Computed values

| compound | space group | case | method | remark | energy per atom referenced to the CuPt-type structure [meV/atom] |
|---|---|---|---|---|---|
| TaCu | Pm-3m | started as P4/mmm | PBEsol | doubtful: it includes the strain energy of another functional's geometry | -85.39 |
| CoRu | Pm-3m, cubic | - | r2SCAN | doubtful | -37.52 |